DFT results

When Ti7Pb (I4/mmm) is calculated with PET-MAD-S 1.6 (machine-learned potential), the frequency of the lowest Γ-point optical mode (negative values denote imaginary frequencies) is 94.01 cm-1.
We ran Stillinger-Weber (force field) on Zn₂Hg₂SSe₃ (R3m) and found that its frequency of the lowest Γ-point optical mode (negative values denote imaginary frequencies) is 37.36 cm-1.
We ran r2SCAN meta-GGA on USrO₄ (R3̄m) and found that its frequency of the lowest Γ-point optical mode (negative values denote imaginary frequencies) is 125.8 cm-1, its average ε∞ is 5.628, its direction-averaged n(0) is 2.372 and its Δn (ne − no) is -0.370.
We ran Stillinger-Weber (force field) on HgZn2Te3 (Imm2) and found that its frequency of the lowest Γ-point optical mode (negative values denote imaginary frequencies) is 54.11 cm-1.
We ran DFT (PBEsol) on YAuO₂ (P6₃/mmc) and found that its frequency of the lowest Γ-point optical mode (negative values denote imaginary frequencies) is 23.70 cm-1, its average ε∞ is 5.694, its direction-averaged n(0) is 2.386 and its Δn (ne − no) is -0.136.
We ran r2SCAN meta-GGA on Tl₂HCl (P4/mmm) and found that its frequency of the lowest Γ-point optical mode (negative values denote imaginary frequencies) is -487.1 cm-1.
When AgPtAu₆ (I4/mmm) is calculated with EAM (force field), the frequency of the lowest Γ-point optical mode (negative values denote imaginary frequencies) is 58.88 cm-1.
We ran EAM (force field) on Ni₅Al₇ (Amm2) (remark: doubtful: it relaxed to a cell whose proportions differ from the given one's by over 8%) and found that its frequency of the lowest Γ-point optical mode (negative values denote imaginary frequencies) is 70.53 cm-1.
When Hf₂Cr₂AlC₃ (P6₃/mmc) is calculated with MACE-MPA-0 (machine-learned potential), the frequency of the lowest Γ-point optical mode (negative values denote imaginary frequencies) is 45.48 cm-1.
When HfIrCuIn (F4̄3m) is calculated with DFT (PBEsol), the frequency of the lowest Γ-point optical mode (negative values denote imaginary frequencies) is 96.86 cm-1.
When K₃RbMgP₂ (R3m) is calculated with PET-MAD-S 1.6 (machine-learned potential), the frequency of the lowest Γ-point optical mode (negative values denote imaginary frequencies) is 45.52 cm-1.
When V₃WC₄ (P4/mmm) is calculated with DFT (PBEsol), the frequency of the lowest Γ-point optical mode (negative values denote imaginary frequencies) is 134.0 cm-1.
When Ti₃Si₄C₇ (R3m) is calculated with SevenNet-0 (machine-learned potential), the frequency of the lowest Γ-point optical mode (negative values denote imaginary frequencies) is 45.21 cm-1.
When B4P3Bi (Amm2) is calculated with DFT (PBEsol), the frequency of the lowest Γ-point optical mode (negative values denote imaginary frequencies) is 97.61 cm-1.
We ran PET-OMat-S (machine-learned potential) on TiNb₃Ga₄ (Pmm2) and found that its frequency of the lowest Γ-point optical mode (negative values denote imaginary frequencies) is 51.40 cm-1.
When Mn4Co3Pd (P4/mmm) is calculated with DFT (PBEsol), the frequency of the lowest Γ-point optical mode (negative values denote imaginary frequencies) is 96.49 cm-1.